formula & case & functional & remark & site fraction with stable q = -1 [%] \\
\hline
V_O+H complex in a-GaZnO with Ga:Zn = 5:1 & no. of sampled sites that can trap electrons: 24, Fermi level position: CBM & HSE06 (relaxed in HSE06) & a learned potential made the glass; not checked against measurements & 38 \\